Simulation summary

crystal	symmetry	method	remark	result
Bi2SnPd7P2	I4/mmm	DFT (r2SCAN)	-	Bi 6s electron count per atom (filled states) 1.8; normalized first moment of the occupied Bi 6s projected density of states about EF -10.91 eV; Bi 6p electron count per atom (filled states) 3.0; normalized first moment of the occupied Bi 6p projected density of states about EF -3.06 eV; P 3p electron count per atom (filled states) 3.5; normalized first moment of the occupied P 3p projected density of states about EF -4.19 eV
SeBr2Cl3F6	C2/m	r2SCAN+rVV10	-	reflectance at a wavelength of 450 nm 28 %; reflectance at a wavelength of 550 nm 29 %; reflectance at a wavelength of 633 nm 32 %; reflectance at a wavelength of 650 nm 34 %
AlCo2Pr2	Immm	DFT (r2SCAN)	-	colour parameter L* 80; a* 0.00; b* 1; chroma C* 1
Zn2Co3Y	P6/mmm	DFT (r2SCAN)	metallic, and in good metals electrons carry most of the heat	bulk modulus divided by modulus of rigidity 2.20; speed of longitudinal sound waves 5.23 km/s; transverse speed of sound 2.78 km/s; average sound speed v_avg 3.11 km/s; TD 377 K; κ_min 1.0 W m-1 K-1
La4P3F	Cmmm	r2SCAN+rVV10	-	V/N 25.5 Å³ per atom
Fr2NiF4	I4/mmm	r2SCAN+U shifted to the HSE06 gap	-	RI (long-wavelength limit) 1.63; electronic dielectric constant 2.65; index of refraction at 589 nm 1.64; long-wavelength Δn 0.001; birefringence at 589 nm 0.002; Vd 68
SnMg2LaSi	I4mm	DFT (r2SCAN)	-	formation energy per atom -0.50 eV per atom
SrCu4Al8	I4/mmm	DFT (r2SCAN)	-	ε2^inter(3 eV) 18; ε2^inter(5 eV) 5.7
HfSc3Rb3Se8	R-3m	hybrid DFT (HSE06)	-	calculated band-gap energy 1.96 eV
AlTaO4 (aluminum tantalate)	Pnc2	DFT (r2SCAN)	-	formation energy per atom -3.17 eV per atom
TlRbSiS3	C2/m	r2SCAN+rVV10	-	NN Si–S separation 2.08 Å; NN Tl–S separation 2.94 Å; NN Rb–S separation 3.33 Å
InMg2La3	P4/mmm	DFT (r2SCAN)	-	La 5d PDOS at EF (states/eV/La atom) 1.55; La 4f PDOS at EF (states/eV/La atom) 0.15; In 5s PDOS at EF (states/eV/In atom) 0.036; In 5p PDOS at EF (states/eV/In atom) 0.68